Relaxed structures from a DFT study of the reaction Ir(CH2CHCH2)3* → Ir(CH2CHCH2)2(CH2CHCH)* + H* on Ir(111) precovered with 3.7 NH per nm²

They can include metastable forms and reference structures, such as a clean host or a free molecule. Learned potentials proposed many of the starting structures, and made any amorphous part.

A slab (H6Ir150N6), relaxed in rev-vdW-DF2 with the first 100 atoms held:
162
Lattice="13.643 0 0 -6.8215 11.8152 0 0 0 30" pbc="T T F"
Ir 1.364 0.788 6
Ir 4.093 0.788 6
Ir 6.821 0.788 6
Ir 9.55 0.788 6
Ir 12.279 0.788 6
Ir 0 3.151 6
Ir 2.729 3.151 6
Ir 5.457 3.151 6
Ir 8.186 3.151 6
Ir 10.914 3.151 6
Ir -1.364 5.514 6
Ir 1.364 5.514 6
Ir 4.093 5.514 6
Ir 6.822 5.514 6
Ir 9.55 5.514 6
Ir -2.729 7.877 6
Ir 0 7.877 6
Ir 2.729 7.877 6
Ir 5.457 7.877 6
Ir 8.186 7.877 6
Ir -4.093 10.24 6
Ir -1.364 10.24 6
Ir 1.364 10.24 6
Ir 4.093 10.24 6
Ir 6.822 10.24 6
Ir 0 0 8.228
Ir 2.729 0 8.228
Ir 5.457 0 8.228
Ir 8.186 0 8.228
Ir 10.914 0 8.228
Ir -1.364 2.363 8.228
Ir 1.364 2.363 8.228
Ir 4.093 2.363 8.228
Ir 6.822 2.363 8.228
Ir 9.55 2.363 8.228
Ir -2.729 4.726 8.228
Ir 0 4.726 8.228
Ir 2.729 4.726 8.228
Ir 5.457 4.726 8.228
Ir 8.186 4.726 8.228
Ir -4.093 7.089 8.228
Ir -1.364 7.089 8.228
Ir 1.364 7.089 8.228
Ir 4.093 7.089 8.228
Ir 6.821 7.089 8.228
Ir -5.457 9.452 8.228
Ir -2.729 9.452 8.228
Ir 0 9.452 8.228
Ir 2.729 9.452 8.228
Ir 5.457 9.452 8.228
Ir 0 1.575 10.456
Ir 2.729 1.575 10.456
Ir 5.457 1.575 10.456
Ir 8.186 1.575 10.456
Ir 10.914 1.575 10.456
Ir -1.364 3.938 10.456
Ir 1.364 3.938 10.456
Ir 4.093 3.938 10.456
Ir 6.822 3.938 10.456
Ir 9.55 3.938 10.456
Ir -2.729 6.301 10.456
Ir 0 6.301 10.456
Ir 2.729 6.301 10.456
Ir 5.457 6.301 10.456
Ir 8.186 6.301 10.456
Ir -4.093 8.665 10.456
Ir -1.364 8.665 10.456
Ir 1.364 8.665 10.456
Ir 4.093 8.665 10.456
Ir 6.821 8.665 10.456
Ir -5.457 11.027 10.456
Ir -2.729 11.027 10.456
Ir 0 11.027 10.456
Ir 2.729 11.027 10.456
Ir 5.457 11.027 10.456
Ir 1.364 0.788 12.684
Ir 4.093 0.788 12.684
Ir 6.821 0.788 12.684
Ir 9.55 0.788 12.684
Ir 12.279 0.788 12.684
Ir 0 3.151 12.684
Ir 2.729 3.151 12.684
Ir 5.457 3.151 12.684
Ir 8.186 3.151 12.684
Ir 10.914 3.151 12.684
Ir -1.364 5.514 12.684
Ir 1.364 5.514 12.684
Ir 4.093 5.514 12.684
Ir 6.822 5.514 12.684
Ir 9.55 5.514 12.684
Ir -2.729 7.877 12.684
Ir 0 7.877 12.684
Ir 2.729 7.877 12.684
Ir 5.457 7.877 12.684
Ir 8.186 7.877 12.684
Ir -4.093 10.24 12.684
Ir -1.364 10.24 12.684
Ir 1.364 10.24 12.684
Ir 4.093 10.24 12.684
Ir 6.822 10.24 12.684
Ir 5.457 0.006 14.905
Ir 1.375 2.359 14.899
Ir 4.095 2.36 14.861
Ir 6.819 2.371 14.912
Ir 9.548 2.361 14.916
Ir 12.279 2.352 14.899
Ir -0.004 4.725 14.89
Ir 2.74 4.726 14.916
Ir 5.458 4.724 14.934
Ir 8.181 4.729 14.854
Ir 10.905 4.729 14.902
Ir -1.364 7.099 14.895
Ir 1.373 7.09 14.903
Ir 4.096 7.089 14.852
Ir 6.823 7.089 14.936
Ir 9.541 7.086 14.915
Ir 5.458 9.449 14.93
Ir -2.735 9.45 14.903
Ir -0.003 9.455 14.888
Ir 2.738 9.455 14.917
Ir 8.184 9.452 14.858
Ir -6.818 11.809 14.918
Ir -4.082 11.807 14.926
Ir 1.365 11.811 14.906
Ir 4.094 11.813 14.862
Ir 8.148 1.546 17.063
Ir 0.037 1.6 17.075
Ir -1.373 3.932 17.081
Ir 4.081 3.935 17.134
Ir 6.833 3.942 17.14
Ir 1.32 3.965 17.078
Ir -2.688 6.331 17.069
Ir -0.003 6.306 17.066
Ir 5.445 6.299 17.143
Ir 8.19 6.293 17.138
Ir 1.368 8.655 17.073
Ir 4.085 8.658 17.137
Ir 6.821 8.673 17.131
Ir -2.715 11.015 17.146
Ir 5.453 11.026 17.144
Ir 2.687 1.552 17.167
Ir 5.49 1.593 17.166
Ir 10.919 1.637 17.169
Ir 9.612 3.916 17.18
Ir 2.662 6.264 17.172
Ir -4.082 8.618 17.167
Ir -1.365 8.62 17.168
Ir 0.03 11.039 17.166
Ir 2.68 10.999 17.151
Ir -5.46 11.079 17.163
N 10.889 0.018 18.362
N 4.076 2.352 18.384
N 8.219 4.712 18.391
N 4.057 7.073 18.389
N -5.447 9.467 18.38
N -1.342 10.22 18.401
H 10.886 0.015 19.386
H 4.067 2.355 19.408
H 8.222 4.717 19.416
H 4.052 7.072 19.413
H -5.457 9.468 19.404
H -1.326 10.21 19.425
